DFT results

Task: estimate the PBEsol result for MgS3Te3Zn5 (P3m1) (+0.75% axial strain in the [11-20] direction).
Answer: me* 0.13 m0

Task: estimate the LDA result for FI3 (Cmc21).
Answer: me* 0.47 m0

Q: What does r2SCAN give for ordered Cs0.5K0.5CaSb (P4mm)?
A: The me* is 0.64 m0.

Q: What does mBEEF give for Rb2AgCuTe2 (P-6m2)?
A: The me* is 0.10 m0.